crystal & method & remark & result \\
\hline
surface reaction Ru(C$_2$H$_5$)Cl(CO)$_3$_ads → RuCl(CO)$_3$_ads + C$_2$H$_5$_ads over Ru(0001) & harmonic transition-state theory on rev-vdW-DF2 & this method missed its lab check on barriers; a ligand is bound by another atom than usual; only an estimate, as no saddle converged & decadic logarithm of the forward rate coefficient in s⁻¹ at 200 °C -0.8; decadic logarithm of the forward rate coefficient in s⁻¹ at 300 °C 1.7; decadic logarithm of the forward rate coefficient in s⁻¹ at 400 °C 3.4 \\
loss of one B atom from adsorbed BOH to the Mo(110) surface, leaving OH* and B* & harmonic transition-state theory on r2SCAN+rVV10//rev-vdW-DF2 & the same calculation in rev-vdW-DF2 missed its lab check on barriers & decadic logarithm of the forward rate coefficient in s⁻¹ at 200 °C -2.0; decadic logarithm of the forward rate coefficient in s⁻¹ at 300 °C 0.4; decadic logarithm of the forward rate coefficient in s⁻¹ at 400 °C 2.1; log10 of the reverse reaction rate per site in s⁻¹ at unit coverages and 300 °C 0.5 \\